Relaxed structures from a DFT study of interstitial H near the interface of pseudomorphic In0.5Ga0.5P on GaAs(001)

They can include metastable forms and reference structures, such as a clean host or a free molecule. Learned potentials proposed many of the starting structures, and made any amorphous part.

A periodic cell (As48Ga76HIn20P48, net moment 1 μB), relaxed in HSE06:
193
Lattice="11.3359 0 0 0 11.3359 0 0 0 33.8213" pbc="T T T"
Ga 5.666 0.003 0.65
Ga 2.833 2.836 0.617
Ga 8.5 2.837 0.617
Ga 5.667 5.67 0.65
Ga 11.334 5.67 0.649
Ga 2.833 8.505 0.619
Ga 8.501 8.503 0.617
Ga 0 0.002 0.65
As 1.406 1.439 2.052
As 7.074 1.439 2.051
As 4.261 4.231 2.051
As 9.929 4.232 2.052
As 1.405 7.107 2.051
As 7.074 7.107 2.052
As 4.261 9.901 2.053
As 9.929 9.899 2.051
Ga 2.833 0.001 3.448
Ga 8.501 0 3.446
Ga 2.833 5.668 3.446
Ga 8.501 5.668 3.447
Ga -0.001 2.835 3.487
Ga 5.667 2.834 3.487
Ga -0.001 8.502 3.487
Ga 5.667 8.503 3.487
As 4.246 1.409 4.886
As 9.914 1.409 4.885
As 1.422 4.258 4.885
As 7.09 4.258 4.885
As 4.246 7.077 4.884
As 9.914 7.077 4.885
As 1.422 9.926 4.885
As 7.09 9.926 4.885
Ga 2.833 2.833 6.301
Ga 8.501 2.833 6.301
Ga -0.001 5.666 6.304
Ga 5.667 5.667 6.304
Ga 2.833 8.5 6.301
Ga 8.501 8.501 6.301
Ga -0.001 11.335 6.304
Ga 5.668 11.334 6.304
As 1.416 1.416 7.72
As 7.085 1.416 7.72
As 4.251 4.247 7.72
As 9.919 4.247 7.721
As 1.416 7.084 7.72
As 7.084 7.084 7.72
As 4.252 9.915 7.72
As 9.919 9.915 7.72
Ga 0 2.831 9.138
Ga 5.667 2.831 9.137
Ga 2.834 5.665 9.138
Ga 8.502 5.665 9.138
Ga -0.001 8.499 9.137
Ga 5.668 8.499 9.138
Ga 2.834 11.333 9.138
Ga 8.502 11.333 9.138
As 4.252 1.415 10.555
As 9.92 1.414 10.556
As 1.417 4.245 10.556
As 7.084 4.245 10.555
As 4.252 7.082 10.556
As 9.92 7.083 10.556
As 1.416 9.913 10.555
As 7.085 9.913 10.556
Ga 2.834 2.829 11.976
Ga 8.501 2.829 11.975
Ga 0 5.663 11.971
Ga 5.668 5.662 11.972
Ga 2.833 8.496 11.974
Ga 8.502 8.497 11.976
Ga 0 11.33 11.972
Ga 5.668 11.332 11.971
As 1.423 1.402 13.391
As 7.091 1.403 13.392
As 4.247 4.253 13.392
As 9.914 4.253 13.389
As 1.422 7.071 13.392
As 7.09 7.071 13.391
As 4.245 9.922 13.387
As 9.915 9.921 13.392
Ga -0.001 2.827 14.785
Ga 5.669 2.827 14.789
Ga 2.834 5.661 14.831
Ga 8.502 5.661 14.83
Ga 0 8.495 14.789
Ga 5.666 8.497 14.784
Ga 2.835 11.328 14.829
Ga 8.503 11.33 14.831
As 4.264 1.428 16.225
As 9.932 1.433 16.224
As 1.405 4.22 16.223
As 7.076 4.222 16.225
As 4.263 7.101 16.222
As 9.93 7.098 16.225
As 1.409 9.889 16.225
As 7.07 9.89 16.221
Ga 0 5.656 17.626
Ga 5.67 5.664 17.623
Ga 0.005 11.33 17.624
Ga 5.67 11.327 17.63
Ga 2.833 2.821 17.656
Ga 8.504 2.826 17.661
Ga 2.835 8.492 17.661
Ga 8.495 8.493 17.654
P 4.196 4.325 18.939
P 9.859 9.995 18.937
P 1.474 1.325 18.958
P 7.141 1.329 18.956
P 9.866 4.323 18.957
P 1.471 6.991 18.952
P 7.139 6.996 18.957
P 4.198 9.991 18.957
In 11.32 8.492 20.345
In 0.002 2.824 20.369
In 5.663 2.836 20.357
Ga 2.832 5.645 20.379
Ga 8.502 5.658 20.391
In 5.665 8.494 20.37
Ga 2.837 11.324 20.396
Ga 8.514 11.331 20.382
P 4.141 1.429 21.788
P 9.8 1.421 21.798
P 1.547 4.222 21.795
P 7.213 4.224 21.792
P 4.137 7.059 21.781
P 9.8 7.085 21.79
P 1.521 9.88 21.771
P 7.241 9.879 21.78
In 5.763 0.033 23.161
Ga 2.84 2.82 23.23
Ga 8.514 2.833 23.224
In -0.001 5.65 23.196
In 5.68 5.651 23.209
Ga 2.791 8.418 23.174
Ga 8.519 8.483 23.228
In 0.011 11.325 23.205
H 3.092 11.004 23.579
P 3.927 10.128 24.424
P 1.51 1.431 24.647
P 4.138 4.246 24.635
P 9.796 4.26 24.634
P 1.52 7.058 24.641
P 7.193 7.089 24.63
P 9.809 9.916 24.633
P 7.224 1.426 24.652
Ga 8.495 5.677 26.047
In 5.638 8.546 26.008
Ga 2.788 0.051 26.136
In 5.666 2.833 26.061
In 11.322 2.853 26.059
Ga 2.836 5.658 26.056
In 0.004 8.503 26.056
Ga 8.515 11.331 26.061
P 4.148 1.425 27.506
P 9.809 1.413 27.477
P 1.526 4.264 27.479
P 7.194 4.267 27.469
P 4.133 7.095 27.453
P 9.806 7.079 27.468
P 1.514 9.923 27.499
P 7.192 9.931 27.464
In 11.325 0.008 28.932
Ga 8.498 2.839 28.868
Ga 2.832 2.851 28.887
In 5.664 5.686 28.9
In 11.333 5.675 28.915
Ga 2.834 8.498 28.878
Ga 8.498 8.507 28.862
In 5.678 11.332 28.925
P 1.542 1.446 30.313
P 7.212 1.447 30.311
P 4.128 4.245 30.309
P 9.791 4.231 30.305
P 1.54 7.111 30.311
P 7.209 7.114 30.302
P 4.125 9.896 30.309
P 9.785 9.897 30.313
Ga 2.834 0.003 31.703
Ga 8.5 0.004 31.706
In 5.666 2.841 31.742
In 11.332 2.839 31.746
Ga 2.833 5.674 31.706
Ga 8.499 5.672 31.697
In 5.668 8.503 31.745
In 11.334 8.507 31.746
P 4.192 1.335 33.143
P 9.859 1.334 33.145
P 1.475 4.34 33.145
P 7.144 4.341 33.143
P 4.192 7.003 33.146
P 9.857 7.001 33.142
P 1.476 10.008 33.145
P 7.142 10.007 33.145

A periodic cell (As48Ga76HIn20P48, net moment 1 μB), relaxed in HSE06:
193
Lattice="11.3359 0 0 0 11.3359 0 0 0 33.8213" pbc="T T T"
Ga 8.491 2.846 0.622
Ga 2.821 2.852 0.628
Ga 2.823 8.516 0.622
Ga 8.491 8.515 0.626
Ga 5.658 0.013 0.657
Ga 11.325 0.014 0.657
Ga 5.657 5.681 0.656
Ga 11.326 5.681 0.656
As 1.398 1.448 2.058
As 7.068 1.447 2.057
As 4.254 4.241 2.058
As 9.922 4.239 2.056
As 1.4 7.115 2.056
As 7.067 7.114 2.057
As 4.254 9.907 2.056
As 9.923 9.907 2.057
Ga 2.827 0.007 3.45
Ga 8.495 0.007 3.45
Ga 8.495 5.674 3.45
Ga 5.661 2.841 3.491
Ga 11.328 2.841 3.491
Ga 2.827 5.676 3.451
Ga 5.661 8.508 3.491
Ga 11.329 8.509 3.49
As 4.243 1.411 4.887
As 9.911 1.411 4.886
As 1.419 4.261 4.887
As 7.087 4.261 4.887
As 4.243 7.079 4.887
As 9.911 7.079 4.886
As 1.419 9.929 4.886
As 7.087 9.928 4.886
Ga 5.666 -0.001 6.304
Ga 11.333 0 6.304
Ga 2.831 2.834 6.301
Ga 8.5 2.833 6.3
Ga 5.665 5.668 6.304
Ga 11.333 5.668 6.304
Ga 2.831 8.501 6.3
Ga 8.499 8.502 6.301
As 1.417 1.413 7.719
As 7.087 1.413 7.717
As 4.253 4.245 7.719
As 9.921 4.244 7.718
As 1.418 7.081 7.718
As 7.085 7.081 7.719
As 4.253 9.911 7.717
As 9.921 9.913 7.719
Ga 0.001 2.827 9.135
Ga 5.672 2.826 9.132
Ga 2.835 5.661 9.136
Ga 8.503 5.66 9.134
Ga 0.002 8.495 9.134
Ga 5.668 8.494 9.135
Ga 2.836 11.325 9.132
Ga 8.504 11.329 9.136
As 4.261 1.401 10.544
As 9.925 7.074 10.547
As 9.925 1.408 10.553
As 1.421 4.237 10.551
As 7.091 4.237 10.551
As 4.256 7.075 10.553
As 1.422 9.905 10.551
As 7.089 9.906 10.55
Ga 2.845 2.813 11.957
Ga 8.508 2.821 11.973
Ga 0.004 5.655 11.964
Ga 5.674 5.652 11.965
Ga 2.838 8.488 11.973
Ga 8.508 8.486 11.964
Ga 0.007 11.322 11.965
Ga 5.674 11.321 11.967
As 1.44 1.39 13.376
As 7.098 1.391 13.386
As 4.257 4.228 13.374
As 9.923 4.244 13.387
As 1.427 7.057 13.385
As 7.102 7.058 13.379
As 4.255 9.91 13.387
As 9.922 9.906 13.378
Ga 0.024 2.817 14.768
Ga 5.679 2.815 14.784
Ga 2.839 5.628 14.805
Ga 8.51 5.652 14.827
Ga 0.003 8.483 14.78
Ga 5.679 8.478 14.774
Ga 2.843 11.317 14.826
Ga 8.514 11.314 14.817
As 4.271 1.421 16.223
As 9.964 1.412 16.191
As 1.414 4.208 16.223
As 7.088 4.207 16.221
As 4.279 7.05 16.184
As 9.941 7.085 16.224
As 1.414 9.872 16.213
As 7.09 9.87 16.209
Ga 8.552 2.811 17.621
Ga 0.007 5.645 17.632
Ga 5.675 5.642 17.623
Ga 2.841 8.428 17.6
Ga 0.012 11.316 17.617
Ga 5.684 11.308 17.606
Ga 2.843 2.814 17.661
Ga 8.512 8.481 17.657
P 7.203 1.308 18.892
P 4.209 9.902 18.867
P 9.881 9.981 18.949
P 1.476 1.315 18.954
P 4.195 4.321 18.965
P 9.879 4.306 18.96
P 1.479 6.982 18.951
P 7.146 6.979 18.951
In 5.762 2.834 20.273
Ga 2.831 11.2 20.268
In 0.017 2.819 20.393
Ga 8.505 5.648 20.392
Ga 2.837 5.669 20.41
In 0.007 8.482 20.37
In 5.677 8.483 20.361
Ga 8.521 11.322 20.379
P 4.422 1.089 21.459
P 9.784 1.431 21.8
P 7.193 4.235 21.805
P 1.505 4.282 21.822
P 4.122 7.111 21.804
P 9.789 7.092 21.792
P 1.538 9.905 21.793
P 7.258 9.856 21.776
H 3.617 2.015 22.402
In 0.005 0.022 23.206
Ga 8.493 2.84 23.233
In 5.656 5.684 23.215
In 11.311 5.698 23.226
Ga 2.825 8.513 23.236
Ga 8.524 8.489 23.228
In 5.749 11.244 23.217
Ga 2.68 3.068 23.472
P 7.171 1.436 24.637
P 9.783 4.267 24.646
P 7.187 7.105 24.641
P 4.119 9.945 24.642
P 9.799 9.944 24.634
P 1.469 1.447 24.701
P 1.512 7.115 24.654
P 4.13 4.377 24.753
Ga 2.818 0.034 26.07
Ga 8.486 0.023 26.053
In 5.646 2.854 26.08
In 11.282 2.863 26.115
Ga 8.482 5.687 26.059
Ga 2.815 5.764 26.133
In 5.651 8.524 26.068
In 11.319 8.535 26.074
P 4.123 1.43 27.491
P 9.762 1.424 27.506
P 1.508 4.295 27.493
P 7.18 4.282 27.486
P 4.131 7.145 27.534
P 9.792 7.095 27.478
P 1.515 9.958 27.487
P 7.184 9.951 27.475
In 5.657 0.02 28.925
In 11.317 0.025 28.927
Ga 2.814 2.863 28.881
Ga 8.471 2.857 28.895
In 5.654 5.691 28.932
In 11.315 5.696 28.935
Ga 8.488 8.522 28.873
Ga 2.817 8.556 28.909
P 1.527 1.464 30.317
P 7.188 1.46 30.327
P 4.111 4.248 30.318
P 9.775 4.248 30.321
P 1.527 7.136 30.322
P 7.201 7.131 30.317
P 4.116 9.934 30.335
P 9.778 9.912 30.315
Ga 2.819 0.031 31.719
Ga 8.488 0.016 31.71
Ga 2.819 5.689 31.709
Ga 8.488 5.688 31.713
In 5.647 2.853 31.759
In 11.32 2.854 31.753
In 5.656 8.52 31.755
In 11.318 8.522 31.757
P 9.849 1.345 33.15
P 4.178 1.351 33.161
P 1.465 4.353 33.151
P 7.132 4.353 33.152
P 4.182 7.014 33.15
P 9.848 7.014 33.154
P 1.465 10.023 33.152
P 7.134 10.019 33.153

A periodic cell (As48Ga76HIn20P48, charge -1), relaxed in HSE06:
193
Lattice="11.3359 0 0 0 11.3359 0 0 0 33.8213" pbc="T T T"
Ga 5.665 0.003 0.645
Ga 11.333 0.003 0.645
Ga 2.831 2.838 0.612
Ga 8.499 2.837 0.613
Ga 5.665 5.671 0.644
Ga 11.333 5.671 0.645
Ga 2.832 8.505 0.613
Ga 8.499 8.506 0.612
As 1.404 1.441 2.049
As 7.073 1.44 2.049
As 4.259 4.233 2.049
As 9.927 4.233 2.049
As 1.405 7.108 2.05
As 7.072 7.109 2.049
As 4.259 9.901 2.05
As 9.927 9.901 2.049
Ga 2.832 0.003 3.445
Ga 8.5 0.003 3.445
Ga 2.832 5.671 3.445
Ga 8.5 5.671 3.445
Ga 5.666 2.837 3.485
Ga 11.334 2.837 3.485
Ga 5.666 8.505 3.485
Ga 11.334 8.505 3.485
As 4.245 1.412 4.883
As 9.913 1.412 4.883
As 1.421 4.261 4.884
As 7.088 4.261 4.883
As 4.245 7.079 4.883
As 9.913 7.08 4.883
As 1.42 9.929 4.883
As 7.089 9.929 4.883
Ga -0.001 0.003 6.306
Ga 5.667 0.003 6.305
Ga 2.833 2.836 6.302
Ga 8.501 2.837 6.301
Ga -0.001 5.671 6.305
Ga 5.667 5.67 6.306
Ga 2.833 8.504 6.301
Ga 8.501 8.505 6.302
As 1.416 1.421 7.721
As 7.084 1.421 7.72
As 4.251 4.252 7.72
As 9.919 4.252 7.719
As 1.416 7.089 7.72
As 7.084 7.089 7.72
As 4.251 9.919 7.718
As 9.919 9.92 7.72
Ga 2.835 0.001 9.141
Ga 8.502 0.003 9.143
Ga -0.001 2.837 9.142
Ga 5.667 2.836 9.142
Ga 2.833 5.67 9.143
Ga 8.502 5.67 9.142
Ga 0 8.505 9.142
Ga 5.667 8.505 9.141
As 4.252 1.419 10.556
As 9.92 1.422 10.557
As 1.416 4.251 10.557
As 7.085 4.251 10.556
As 4.252 7.089 10.556
As 9.92 7.088 10.555
As 1.418 9.919 10.556
As 7.083 9.92 10.555
Ga 0.005 0.004 11.978
Ga 5.671 0.003 11.98
Ga 2.832 2.832 11.981
Ga 8.502 2.836 11.985
Ga 0 5.671 11.981
Ga 5.669 5.67 11.977
Ga 2.834 8.502 11.984
Ga 8.501 8.504 11.979
As 1.422 1.412 13.398
As 7.093 1.411 13.398
As 4.248 4.257 13.385
As 9.914 4.262 13.395
As 1.423 7.077 13.397
As 7.093 7.077 13.392
As 4.247 9.93 13.391
As 9.916 9.929 13.385
Ga 2.838 0 14.844
Ga 8.517 0.003 14.839
Ga 5.665 2.837 14.798
Ga 11.334 2.839 14.804
Ga 2.834 5.655 14.836
Ga 8.503 5.669 14.844
Ga 5.67 8.504 14.793
Ga 11.334 8.509 14.796
As 9.939 1.436 16.236
As 4.253 1.455 16.228
As 1.412 4.223 16.235
As 7.073 4.231 16.232
As 4.265 7.095 16.211
As 9.932 7.11 16.23
As 1.39 9.912 16.223
As 7.087 9.898 16.216
Ga 5.676 0.01 17.604
Ga 0.002 5.664 17.634
Ga 5.671 5.675 17.643
Ga 2.823 8.494 17.625
Ga 0.058 0.061 17.679
Ga 2.782 2.785 17.713
Ga 8.507 2.834 17.67
Ga 8.503 8.504 17.676
P 4.184 4.333 18.94
P 4.228 9.956 18.859
P 9.877 10.018 18.937
P 7.138 1.334 18.961
P 9.881 4.319 18.965
P 1.474 7.006 18.952
P 7.148 7 18.972
P 1.576 1.241 19.056
In 0.058 2.786 20.321
Ga 8.523 0 20.395
In 5.671 2.862 20.358
Ga 2.838 5.664 20.397
Ga 8.514 5.66 20.391
In 5.655 8.532 20.382
In 11.319 8.502 20.353
Ga 3.216 10.993 20.755
H 4.289 10.06 21.699
P 9.8 1.458 21.785
P 7.217 4.244 21.8
P 1.517 4.252 21.791
P 4.12 7.095 21.795
P 9.793 7.099 21.796
P 7.246 9.909 21.794
P 4.146 1.552 21.852
P 1.463 9.86 21.857
In 11.31 0.026 23.209
Ga 8.493 2.826 23.226
Ga 2.816 2.897 23.242
In 5.663 5.673 23.194
In 11.329 5.674 23.202
Ga 2.821 8.499 23.232
Ga 8.516 8.513 23.22
In 5.623 11.31 23.156
P 1.529 1.431 24.634
P 7.191 1.392 24.622
P 9.797 4.254 24.633
P 7.195 7.095 24.628
P 4.141 4.276 24.66
P 1.529 7.067 24.655
P 4.121 9.923 24.655
P 9.806 9.926 24.651
Ga 2.828 0.006 26.049
Ga 8.495 0.009 26.045
In 5.676 2.821 26.037
Ga 8.494 5.673 26.037
In 11.33 2.839 26.052
Ga 2.83 5.673 26.067
In 0.004 8.501 26.054
In 5.662 8.511 26.053
P 4.137 1.415 27.471
P 9.804 1.412 27.475
P 1.523 4.259 27.481
P 7.191 4.262 27.465
P 4.138 7.084 27.482
P 9.8 7.079 27.47
P 1.522 9.936 27.477
P 7.194 9.933 27.475
In 5.662 0.004 28.905
In 11.329 0.004 28.911
Ga 2.832 2.835 28.865
Ga 8.498 2.84 28.858
In 5.666 5.668 28.906
In 11.329 5.673 28.907
Ga 2.831 8.511 28.865
Ga 8.497 8.505 28.861
P 1.54 1.442 30.308
P 7.207 1.445 30.303
P 4.122 4.23 30.307
P 9.788 4.231 30.306
P 1.538 7.113 30.304
P 7.208 7.11 30.305
P 4.122 9.902 30.309
P 9.787 9.898 30.307
Ga 2.831 0.004 31.698
Ga 8.497 0.004 31.694
In 5.665 2.837 31.737
In 11.333 2.838 31.736
Ga 2.83 5.672 31.694
Ga 8.499 5.671 31.695
In 5.666 8.505 31.735
In 11.333 8.506 31.737
P 4.19 1.335 33.143
P 9.857 1.334 33.14
P 1.473 4.34 33.14
P 7.141 4.34 33.142
P 4.189 7.002 33.14
P 9.857 7.002 33.142
P 1.473 10.007 33.142
P 7.141 10.008 33.141

A periodic cell (As48Ga76HIn20P48, charge -1), relaxed in HSE06:
193
Lattice="11.3359 0 0 0 11.3359 0 0 0 33.8213" pbc="T T T"
Ga 11.335 -0.001 0.645
Ga 2.832 2.832 0.612
Ga 8.501 2.833 0.613
Ga 5.667 5.666 0.645
Ga 11.334 5.666 0.645
Ga 2.833 8.501 0.613
Ga 8.501 8.5 0.612
Ga 5.664 11.333 0.645
As 7.072 1.436 2.05
As 1.405 1.437 2.051
As 4.26 4.229 2.05
As 9.928 4.229 2.052
As 1.405 7.105 2.05
As 7.074 7.105 2.051
As 4.259 9.897 2.053
As 9.928 9.897 2.05
Ga 2.833 0.001 3.447
Ga 8.501 0 3.445
Ga 2.834 5.668 3.445
Ga 8.502 5.668 3.446
Ga 0 2.834 3.486
Ga 5.668 2.834 3.486
Ga 0 8.502 3.486
Ga 5.668 8.502 3.487
As 4.246 1.411 4.886
As 9.914 1.41 4.886
As 1.422 4.26 4.886
As 7.089 4.26 4.886
As 4.246 7.078 4.886
As 9.914 7.079 4.886
As 1.421 9.928 4.886
As 7.09 9.928 4.886
Ga 0.001 0.002 6.307
Ga 5.669 0.003 6.307
Ga 2.835 2.837 6.304
Ga 8.503 2.836 6.303
Ga 0.001 5.67 6.307
Ga 5.669 5.67 6.307
Ga 2.835 8.504 6.303
Ga 8.503 8.504 6.304
As 1.417 1.421 7.723
As 7.085 1.422 7.723
As 4.252 4.253 7.723
As 9.92 4.253 7.723
As 1.417 7.089 7.723
As 7.085 7.09 7.724
As 4.252 9.921 7.722
As 9.921 9.921 7.723
Ga 2.836 0.004 9.145
Ga 8.505 0.005 9.145
Ga 0.002 2.838 9.145
Ga 5.67 2.839 9.145
Ga 2.836 5.672 9.145
Ga 8.504 5.672 9.145
Ga 0.002 8.506 9.145
Ga 5.669 8.507 9.144
As 4.254 1.424 10.56
As 9.922 1.424 10.561
As 1.418 4.255 10.56
As 7.087 4.254 10.561
As 4.253 7.093 10.561
As 9.922 7.091 10.56
As 1.419 9.922 10.561
As 7.086 9.923 10.559
Ga 0.004 0.007 11.982
Ga 5.674 0.009 11.982
Ga 2.837 2.84 11.985
Ga 8.505 2.84 11.988
Ga 0.003 5.674 11.983
Ga 5.672 5.676 11.981
Ga 2.836 8.507 11.988
Ga 8.503 8.507 11.984
As 1.425 1.417 13.398
As 7.093 1.418 13.402
As 4.249 4.267 13.393
As 9.917 4.267 13.399
As 1.423 7.083 13.402
As 7.095 7.082 13.399
As 4.253 9.934 13.394
As 9.914 9.934 13.393
Ga 2.844 0.007 14.84
Ga 8.509 0.006 14.845
Ga 0.003 2.843 14.803
Ga 5.673 2.853 14.803
Ga 2.839 5.672 14.845
Ga 5.674 8.512 14.801
Ga 11.329 8.509 14.801
Ga 8.507 5.674 14.851
As 9.936 1.447 16.234
As 4.268 1.454 16.226
As 1.411 4.236 16.236
As 7.075 4.245 16.244
As 4.273 7.109 16.227
As 9.926 7.117 16.243
As 1.408 9.905 16.216
As 7.088 9.9 16.233
Ga 0.026 0.017 17.636
Ga 5.68 0.012 17.624
Ga 0.004 5.678 17.644
Ga 2.838 8.508 17.65
Ga 2.832 2.831 17.681
Ga 8.504 2.841 17.678
Ga 5.69 5.704 17.665
Ga 8.486 8.493 17.703
P 4.205 4.341 18.947
P 4.193 10.015 18.903
P 9.894 10.004 18.939
P 1.49 1.328 18.979
P 7.151 1.335 18.972
P 9.865 4.343 18.965
P 1.484 7.011 18.961
P 7.097 7.058 19.025
Ga 8.563 0.006 20.391
In 0.012 2.839 20.369
In 5.68 2.86 20.375
Ga 2.84 5.656 20.4
Ga 8.492 5.691 20.393
In 0.011 8.511 20.383
Ga 2.9 11.311 20.441
In 5.583 8.636 20.505
P 9.816 1.448 21.804
P 4.105 1.52 21.793
P 1.531 4.247 21.803
P 7.232 4.236 21.806
P 4.123 7.051 21.813
P 9.823 7.083 21.801
P 1.547 9.909 21.807
P 7.357 9.894 21.793
H 4.424 9.964 21.793
In 5.504 11.143 23.013
In 0.007 0 23.206
Ga 8.471 2.789 23.247
Ga 2.83 2.872 23.238
In 0.001 5.657 23.221
In 5.68 5.651 23.21
Ga 2.876 8.524 23.215
Ga 8.568 8.494 23.236
P 7.118 1.317 24.544
P 1.539 1.42 24.641
P 9.791 4.232 24.633
P 1.539 7.083 24.633
P 7.21 7.09 24.63
P 4.148 4.253 24.659
P 4.112 9.903 24.718
P 9.834 9.92 24.659
Ga 8.47 0.014 26.003
In 5.692 2.779 26.012
Ga 2.831 5.671 26.048
Ga 8.497 5.659 26.04
Ga 2.824 0.003 26.08
In 11.331 2.827 26.054
In 0.019 8.489 26.064
In 5.678 8.491 26.073
P 4.143 1.414 27.481
P 9.79 1.398 27.458
P 7.187 4.24 27.453
P 1.527 4.256 27.472
P 4.139 7.065 27.484
P 9.804 7.067 27.47
P 1.518 9.926 27.498
P 7.207 9.93 27.472
Ga 8.498 2.83 28.85
Ga 2.833 2.834 28.863
In 5.667 5.645 28.901
In 11.333 5.662 28.906
Ga 2.837 8.499 28.869
Ga 8.502 8.498 28.859
In 5.668 11.329 28.903
In 11.313 11.334 28.909
P 1.536 1.436 30.301
P 7.21 1.437 30.303
P 4.122 4.222 30.313
P 9.789 4.221 30.302
P 1.54 7.103 30.307
P 7.207 7.098 30.297
P 4.127 9.893 30.31
P 9.785 9.889 30.314
In 5.668 2.827 31.737
In 11.334 2.831 31.734
Ga 2.832 5.666 31.697
Ga 8.5 5.664 31.691
In 0 8.499 31.737
In 5.67 8.494 31.733
Ga 2.83 11.335 31.691
Ga 8.496 11.334 31.697
P 4.189 1.328 33.142
P 9.858 1.329 33.142
P 1.473 4.334 33.142
P 7.142 4.334 33.141
P 4.191 6.998 33.143
P 9.857 6.996 33.141
P 1.475 10.003 33.142
P 7.14 10.001 33.143
